Simulation summary

When K₂Li₂USe₄ [No. 12] is calculated with HSE06 hybrid DFT, the theoretical least direct gap is 2.45 eV.

We ran HSE06 hybrid DFT on C₁₄H₂₀Cl₂N₂Na₂O₇S₂ [No. 5] and found that its theoretical least direct gap is 4.76 eV and its theoretical band gap with spin-orbit coupling is 4.73 eV.

We ran HSE06 hybrid DFT on Na₂MnCl₆ [No. 148] and found that its theoretical least direct gap is 2.28 eV.

When KPbAcO₃ [No. 11] is calculated with HSE06 hybrid DFT, the theoretical least direct gap is 3.29 eV, the theoretical band gap with spin-orbit coupling is 2.96 eV and the theoretical least direct gap with spin-orbit coupling is 3.16 eV.